Calculated properties

r2SCAN gives Ge segregant at the Σ11 (113)[1-10] STGB in fcc Rh (solute swapped for a Rh atom 2.3 Å from the plane of the boundary, one per 0.84 nm² of boundary area) (remark: this method missed its lab check) a segregation energy from a substitutional site in bulk Rh (negative if bound) of 0.06 eV. r2SCAN predicts that indium at the coincidence-lattice interface of rhodium (111) with the oxygen-terminated (0001) face of α-quartz SiO2 (solute coverage 1 atom per 0.81 nm², 13:4 coincidence cell, 13.9° rotation, SiO2 strained -1.5% and -1.5%) (remark: not checked against measurements; an idealized interface, with no sites tried inside the SiO2) has a segregation energy from a substitutional site in bulk Rh (negative if bound) (most stable site) of -1.15 eV. r2SCAN gives interfacial Mo in the Rh(111)/N-TaN(0001) coincidence interface (N-terminated TaN, WC structure type) (solute at an Rh site, 0.8 Å from the interface plane, 1.00 nm² of interface per solute atom, matching 16:13 surface unit cells, rotated 13.9°, TaN at 1.5% and 1.5% strain) (remark: not checked against measurements; an idealized interface, with no sites tried inside the TaN) a segregation energy from a substitutional site in bulk Rh (negative if bound) of -0.25 eV.